We ran HSE06 on cubic Cu5Nb (space group F-43m) (pressurized to 6 GPa) and found that its lowest optical phonon at the zone centre (negative if imaginary) is 80.13 cm⁻¹.
When LuHfZr2N (space group P4/mmm) is calculated with GGA-PBEsol, the lowest optical phonon at the zone centre (negative if imaginary) is 114.8 cm⁻¹.
We ran GGA-PBEsol on monoclinic Al2Na2STeSe2 (space group C2) and found that its lowest optical phonon at the zone centre (negative if imaginary) is 52.01 cm⁻¹, its mean electronic relative permittivity is 5.035 and its long-wavelength refractive index (mean over directions) is 2.244.
We ran r²SCAN on trigonal Ga3SbN3As (space group P3m1) (cell parameters taken from Ga3AlN3As) and found that its lowest optical phonon at the zone centre (negative if imaginary) is -74.57 cm⁻¹.